formula & functional & remark & segregation energy relative to the most stable site in bulk Ir (negative = favourable) [eV] \\
\hline
N diffusion along the Σ9 (221)[1-10] symmetric tilt grain boundary in fcc Ir & RPBE & the same calculation in r2SCAN missed its lab check & -1.08 \\